{"compound": "Al3Ni2Pt", "space_group": "#65", "method": "PBEsol", "average volume per atom [Å³ per atom]": 12.7}
{"compound": "VFeSb", "space_group": "F-43m", "method": "PBEsol", "average volume per atom [Å³ per atom]": 15.7}